Computed values

crystal  symmetry  system  theory  remark  surface energy γ [J/m²]
vanadium zinc nitride (V2ZnN)  P63/mmc  (10-10) face, t_film = 5.0 Å  HSE06  doubtful: it includes the strain energy of another functional's geometry  2.2
nickel bismuth oxide (NiBiO4)  I41md  (1 1 0) face, t_film = 4.7 Å  r²SCAN  -  0.8